{"compound": "rhombohedral Sc2CS", "space_group": "R-3m", "method": "r²SCAN", "EFG V_zz (Sc) [×10²¹ V/m²]": 0.52, "η_Q(Sc)": 0.00, "abs(C_Q) for Sc [MHz]": 2.79, "highest-frequency Sc NQR line [MHz]": 0.598, "EFG V_zz (C) [×10²¹ V/m²]": 0.20, "η_Q(C)": 0.00}
{"compound": "monoclinic intermetallic Sc2Rh4Ga3", "space_group": "C2/m", "method": "r²SCAN", "EFG V_zz (Sc) [×10²¹ V/m²]": 2.37, "η_Q(Sc)": 0.48, "abs(C_Q) for Sc [MHz]": 12.6, "highest-frequency Sc NQR line [MHz]": 2.64}
{"compound": "Rh2Ir2Cu", "space_group": "P-3m1", "method": "r²SCAN", "EFG V_zz (Rh) [×10²¹ V/m²]": -1.91, "η_Q(Rh)": 0.00, "EFG V_zz (Cu) [×10²¹ V/m²]": -1.28, "η_Q(Cu)": 0.00, "abs(C_Q) for Cu [MHz]": 6.79, "highest-frequency Cu NQR line [MHz]": 3.40}
{"compound": "rhombohedral cesium thallium calcium chloride (Cs3Tl3CaCl8)", "space_group": "R-3m", "method": "r²SCAN+rVV10", "EFG V_zz (Cs) [×10²¹ V/m²]": -8.50, "η_Q(Cs)": 0.39, "abs(C_Q) for Cs [MHz]": 0.705, "highest-frequency Cs NQR line [MHz]": 0.149, "EFG V_zz (Tl) [×10²¹ V/m²]": 6.20, "η_Q(Tl)": 0.30}